First-principles data

orthorhombic RuRhPtAl3 in Amm2; DFT (PBEsol) (remark: without LO-TO splitting); highest phonon wavenumber at q = 0 (without LO–TO splitting) 349 1/cm
Li2AlRhO4 in P2/m; hybrid DFT (HSE06) (remark: without LO-TO splitting); highest phonon wavenumber at q = 0 (without LO–TO splitting) 648 1/cm